hybrid DFT (HSE06) run on V_C near the interface of 4H-SiC with SiO₂ on both polar c-plane faces, interface 2: SiO₂ on the (0001̄) C-polar face of 4H-SiC, site 0.6 Å into the 4H-SiC, 4 Si neighbours (remark: one site in one model; the defect moves or rebonds away from this site; this method missed its lab check) finished: E(+1/0) − E_V, with E_V of amorphous SiO₂ = 4.27 eV, (+1/0) charge transition level below the CBM of amorphous SiO₂ = 3.20 eV
hybrid DFT (HSE06) run on an O vacancy near the interface of SiO2 on Si(111), 5.6 Å into the amorphous SiO2 from interface 2, at a site bonded to 2 Si (remark: one site in one model; one charge is only metastable; this method missed its lab check) finished: E(+2/0) − E_V, with E_V of amorphous SiO₂ = 2.33 eV, (+2/0) charge transition level below the CBM of amorphous SiO₂ = 5.14 eV, energy of the +1/0 charge transition level above the valence-band maximum of silicon = -2.36 eV, (+1/0) charge transition level below the CBM of Si = 3.49 eV, E(+1/0) − E_V, with E_V of amorphous SiO₂ = 1.22 eV, (+1/0) charge transition level below the CBM of amorphous SiO₂ = 6.25 eV